At the PBEsol level, ZnGeO3 (R-3) (on the lattice of ZnHfO3) shows a computed direct gap Eg,dir of 1.038 eV. At the vdW-DF3-opt2 level, Nb4W (I4/m) shows a mean density of states in a window of roughly ±0.2 eV centred on EF of 1.142 states/eV per atom. According to r²SCAN, ZrCuAl5 intermetallic (P4/mmm) has an electron-phonon resistivity at 300 K of 33 μΩ cm. At the SG4 level, Ti3SiC (Pm-3m) shows a lowest zone-center optical phonon frequency (negative if imaginary) of 155.7 cm-1. According to r²SCAN, Sr2RuZnO6 (strontium ruthenium zinc oxide) (C2/m) has a formation energy per atom of -2.1 eV/atom. Measurements on unstrained Au (Fm-3m) find a plasma energy of 8.89 eV (Drude fit to optical data) and a plasma energy of 8.6 eV (Drude model). At the r2SCAN+SOC level, fcc Au (+3% uniaxial strain along [001]) shows a mean density of states in a window of roughly ±0.2 eV centred on EF of 0.282 states/eV per atom, a Fermi velocity averaged over the Fermi surface of 13.57 10⁵ m/s, an isotropically averaged Drude plasma energy of 8.899 eV, an in-plane Drude plasma frequency of 8.898 eV, a c-axis Drude plasma frequency of 8.901 eV and a ⟨ρλ⟩ (orientational average) of 8.513 10⁻¹⁶ Ω m². According to HSEsol, CoO (cobalt oxide) (Cmc21) (remark: doubtful: it relaxed to a cell whose proportions differ from the given one's by over 8%) has a computed bandgap energy of 2.0 eV. At the AM05 level, SrAs2SeS3 (P1) (remark: doubtful: it includes the strain energy of another functional's geometry) shows a ΔH_mix relative to SrAs2S4 (P1) and SrAs2Se4 (P1) of -3.476 meV/atom. According to WC, CuIn intermetallic (P63/mmc) has a lowest zone-center optical phonon frequency (negative if imaginary) of 108.6 cm-1. When unstrained Cu2ZnSnSe4 (I-4) is measured, the density is 5.67 g/cm³. When unstrained Cu2ZnSnSe4 (tetragonal, I-4) is measured, a = 5.693, c = 11.33 Å. At the r²SCAN level, kesterite Cu2ZnSnSe4 (I-4) (+1% biaxial strain in the (100) plane) shows a c lattice constant of 11.50 Å, a ρ of 5.592 g cm⁻³, an average distance from each atom to its closest neighbor of 2.446 Å, a distance from tin to the closest atom in its first coordination shell of 2.589 Å, a longest center-to-vertex distance in the Sn coordination polyhedron of 2.590 Å and a perpendicular strain ε⊥ along the (100) normal of -1.242 %. According to r²SCAN, Pb4S3Se (I4/mmm) has a formation energy per atom of -0.7 eV/atom. At the r²SCAN level, Ga7P5As2 (R3m) (on the lattice of In7P5As2) shows a computed bandgap energy of 0.0 eV. According to r²SCAN, YScIn2N4 (yttrium scandium indium nitride) (P4mm) (-3% uniaxial strain along [001]) has an avg. transverse strain εT of 1.039 %. According to PET-OMAD-S (machine-learned potential), InGa2AlN2P2 (Pm) has a mean atomic volume of 16 Å³ per atom. At the PET-MAD-S 1.6 (machine-learned potential) level, Cs2N3I (P4/mbm) shows a mean atomic volume of 30 Å³ per atom. According to HSE06, In4NPAs2 (R3m) (+1% uniaxial strain along [1-100]) has a mean atomic volume of 24 Å³ per atom. At the r²SCAN level, ZrIr2Zn intermetallic (P4/mmm) (+1.5% biaxial strain in the (110) plane) (remark: without LO-TO splitting) shows a highest Γ-point phonon frequency of 220 cm-1. According to GW (G₀W₀@r2SCAN), RbMgAsBr5Cl (P1) has a computed bandgap energy of 5.0 eV. At the rev-vdW-DF2 level, SiTe (Cmc21) shows a formation energy per atom of 0.0 eV/atom. At the PBEsol+U level, CdMn2ZrO6 (cadmium manganese zirconium oxide) (R3) shows a harmonic mean of the directional hole effective masses of 1.012 mₑ and a max. atomic spin moment ms of 4.541 Bohr magnetons. At the OFR2 level, CaHfP (calcium hafnium phosphide) (P4/nmm) shows a mean density of states in a window of roughly ±0.2 eV centred on EF of 0.311 states/eV per atom. According to r²SCAN, Ba2BiTaO6 (barium bismuth tantalum oxide) (C2/m) (-1% uniaxial strain along [001]) (remark: without LO-TO splitting) has a highest Γ-point phonon frequency of 779 cm-1. At the PET-MAD-S 1.6 (machine-learned potential) level, In4SnS3 (indium tin sulfide) (I4/mmm) (remark: without LO-TO splitting) shows a highest Γ-point phonon frequency of 202 cm-1. At the PBEsol level, Li4HgSb2 (lithium mercury antimonide) (R-3m) shows a mean atomic volume of 25 Å³ per atom.